Simulation summary

ScCuS₂ (scandium copper sulfide) in P3m1
functional: WC
remark: doubtful: it includes the strain energy of another functional's geometry
E_form: -1.36 eV/atom

Ti-Cu-Al compound TiCuAl in I4mm
functional: MACE-MPA-0 (machine-learned potential)
E_form: -0.29 eV/atom